GaPZr2 [No. 63]; r²SCAN+SOC (remark: doubtful: it includes the strain energy of another functional's geometry); enthalpy of formation: -1.15 eV per atom
KAlSeS [C2]; DFT (LDA) (remark: doubtful: it includes the strain energy of another functional's geometry); enthalpy of formation: -1.20 eV per atom
HfPdGa [P-6m2]; DFT-r2SCAN; enthalpy of formation: -0.70 eV per atom
AlAuIn2P2Sb2 [No. 1]; r²SCAN+rVV10 (remark: doubtful: it includes the strain energy of another functional's geometry); enthalpy of formation: -0.16 eV per atom
O8TiW2 [No. 164]; r²SCAN+rVV10; enthalpy of formation: -2.52 eV per atom
GaMgPd [No. 187]; PET-OMat-S (machine-learned potential); enthalpy of formation: -0.57 eV per atom
NiAlO3 [R-3]; DFT-r2SCAN; enthalpy of formation: -2.10 eV per atom
Ag2MgS4Si [No. 82]; DFT (LDA); enthalpy of formation: -0.74 eV per atom
SrCuGe3 [I4mm]; DFT-PBEsol; enthalpy of formation: -0.39 eV per atom
HfO3Zn [No. 38]; RPA@r²SCAN; enthalpy of formation: -2.54 eV per atom
LaSi2Sr [No. 63]; DFT (LDA) (remark: doubtful: it includes the strain energy of another functional's geometry); enthalpy of formation: -0.64 eV per atom
WNi3 [Pm-3m]; rev-vdW-DF2; enthalpy of formation: 0.12 eV per atom